{"formula": "fluorinated β-Ga2O3(010) with 11.6×10¹⁴ F/cm²", "case": "ligand transfer F* + SiH2Cl2 → Cl* + SiH2FCl, which hands Cl to a top Ga atom (originally bonded to 3 F and 2 O), simulation cell with a 1.37 nm² cross-section parallel to the surface", "xc": "RPBE//r2SCAN+rVV10", "remark": "r2SCAN+rVV10 missed its lab check on barriers; a lower path may exist; a more strongly bound state lies off this path; the ligand ends on another atom; the surface is metastable, as it has a lower form", "overall activation barrier including product desorption (maximum energy increase from any state to a subsequent one) [eV]": 0.58}
{"formula": "inward diffusion of N at the stepped Ru(10-15) surface", "case": "1.0 N atoms/nm², from its most stable site on the surface to that up to 2.15 Å deep", "xc": "rev-vdW-DF2", "remark": "this method missed its lab check", "energy barrier for the entire pathway, neglecting zero-point vibrational energy [eV]": 1.68, "ZPE(TS) − ZPE(IS) [eV]": -0.01, "preexponential factor A at 300 °C [s⁻¹]": 7e+12}
{"formula": "a-HfO2 at a surface coverage of 6.7 OH/nm²", "case": "reaction O-H* + HfCp(NMe2)3 → O-Hf(C5H5)(NMe2)2* + HNMe2 (first ligand exchange), calculated in a cell of 1.19 square nanometers", "xc": "RPBE//r2SCAN+rVV10", "remark": "r2SCAN+rVV10 missed its lab check on barriers; no saddle was found; one patch of a glass that a learned potential made; the barrier from the intact adsorbed state is unknown", "overall Ea (max. rise from any state to a later state, incl. desorption) [eV]": 0.38}
{"formula": "S diffusion into the Si-terminated NiSi2(111) surface", "case": "θ_S = 2.0 atoms/nm², lowest surface minimum → lowest subsurface minimum ≤ 2.58 Å deep", "xc": "r2SCAN+rVV10 on rescaled rev-vdW-DF2 geometries", "remark": "not checked against measurements; the saddle leads to a state with a displaced host atom", "energy barrier for the entire pathway, neglecting zero-point vibrational energy [eV]": 4.58}
{"formula": "InF3 surface with (01-12) orientation", "case": "ligand transfer F* + SiCl4 → Cl* + SiFCl3, which hands Cl to a top In atom (originally bonded to 6 F; already with 1 Cl in place of as many F), simulation cell with a 1.17 nm² cross-section parallel to the surface", "xc": "r2SCAN+rVV10", "remark": "this method missed its lab check on barriers; a lower path may exist; other bonds change too; the product has a lower form", "overall activation barrier including product desorption (maximum energy increase from any state to a subsequent one) [eV]": 0.95}
{"formula": "zinc-blende ZnS(110), with one H2S for each top Zn, a third of them split into SH and H", "case": "etch step *Zn + *SH + HF(g) + HF(g) → *Zn-F + HF(g) + H2S(g) (HF turning SH into H2S, with a second HF as the proton's relay), 1.22 nm² cell", "xc": "RPBE//r2SCAN+rVV10", "remark": "not checked against measurements; a better way to the gas may need less; a lower path may exist; other bonds change too; the reference surface relaxed to a lower form; the saddle covers only part of the step", "overall activation barrier including product desorption (maximum energy increase from any state to a subsequent one) [eV]": 0.90}
{"formula": "clean TiO2-terminated (001) surface of tetragonal SrTiO3", "case": "etch step *Ti + *OH + HBr(g) → *Ti-Br + H2O(g) (HBr turning OH into H2O, with its Br going to Ti; once the site has reacted with 1 HBr), simulation cell with a 1.21 nm² cross-section parallel to the surface", "xc": "rev-vdW-DF2//r2SCAN+rVV10", "remark": "not checked against measurements; a barrierless path may exist; a higher saddle may lie on the way; the reference surface relaxed to a lower form", "overall activation barrier including product desorption (maximum energy increase from any state to a subsequent one) [eV]": 0.73}
{"formula": "ScF3(100) slab at its fivefold-coordinated site", "case": "ligand transfer F* + HBr → Br* + HF, which hands Br to a top Sc atom (originally bonded to 5 F), simulation cell with a 1.62 nm² cross-section parallel to the surface", "xc": "rev-vdW-DF2//r2SCAN+rVV10", "remark": "r2SCAN+rVV10 missed its lab check on barriers; a higher saddle may lie on the way; a lower path may exist; a more strongly bound state lies off this path; the saddle covers only a later part of the step; the saddle may be that of another motion", "overall activation barrier including product desorption (maximum energy increase from any state to a subsequent one) [eV]": 0.88}
{"formula": "O diffusion into the Al-terminated NiAl(100) surface", "case": "θ_O = 1.5 atoms/nm², lowest surface minimum → lowest subsurface minimum ≤ 2.15 Å deep", "xc": "BEEF-vdW on rescaled rev-vdW-DF2 geometries", "remark": "not checked against measurements; run without spin, though it may be magnetic", "energy barrier for the entire pathway, neglecting zero-point vibrational energy [eV]": 3.47}
{"formula": "out-diffusion of O toward the Ni-terminated δ-Ni2Si(100) surface", "case": "with b < a < c, O loading of 1.9 atoms/nm², from the most stable site in the first 2.15 Å beneath the surface out to the most stable surface site", "xc": "r2SCAN+rVV10 on rescaled rev-vdW-DF2 geometries", "remark": "not checked against measurements; a whole plane shifted sideways, so it may depend on the slab's size", "energy barrier for the entire pathway, neglecting zero-point vibrational energy [eV]": 0.26}
{"formula": "β-phase ZrF4(-111)", "case": "ligand transfer F* + SOCl2 → Cl* + SOFCl, which hands Cl to a top Zr atom (originally bonded to 6 F), simulation cell with a 1.80 nm² cross-section parallel to the surface", "xc": "ωB97M-V//r2SCAN+rVV10", "remark": "r2SCAN+rVV10 missed its lab check on barriers; includes a rearrangement after desorption; the barrier may be largely the molecule's release from another site", "overall activation barrier including product desorption (maximum energy increase from any state to a subsequent one) [eV]": 1.55}
{"formula": "inward diffusive transport of boron at the stepped (211)-oriented Ir surface", "case": "θ_B = 1.4 atoms/nm², lowest surface minimum → lowest subsurface minimum ≤ 2.15 Å deep", "xc": "rev-vdW-DF2", "remark": "not checked against measurements; the saddle leads to a state with a displaced host atom", "energy barrier for the entire pathway, neglecting zero-point vibrational energy [eV]": 1.75, "ZPE(TS) − ZPE(IS) [eV]": -0.02, "preexponential factor A at 300 °C [s⁻¹]": 8.3e+12}